InGaZnO₄ (amorphous, low density, 4.75 g/cm³), Ga atom (bonded to 4 O; 3.98 Å from the defect) at an O vacancy holding one H (charge -1; as H on metal; the missing O was bonded to 1 Ga and 2 Zn; nearest metals Ga at 1.8 Å, Zn at 2.3 Å, Zn at 2.7 Å, In at 3.1 Å and Ga at 3.8 Å); r2SCAN meta-GGA (remark: such values missed their lab check; a learned potential made the glass; metals trap two of the electrons, and in HSE06 such forms are almost never as stable as charge +1); nuclear quadrupole coupling constant C_Q of ⁷¹Ga 35.4 MHz; asymmetry parameter of the nuclear quadrupole interaction 0.20